Compound; Symmetry; Theory; Remark; Energy of mixing from Na4GaI5 and Na4GaCl5 in the C2/m structure [meV/atom]
Na4GaI2Cl3; Cm; WC; doubtful: it includes the strain energy of another functional's geometry; 25.47